{"formula": "ilmenite-type CaSnO3(0001) surface", "case": "film 15.2 angstroms in thickness", "xc": "PBEsol", "γ_surf [J m-2]": 0.9}
{"formula": "SiC", "sg": "P-6m2, hexagonal", "xc": "HSE06", "calculated direct gap Eg,dir [eV]": 2.683, "measured": "SiC (3C, F-43m): smallest direct gap = 6.0 eV (298 K)"}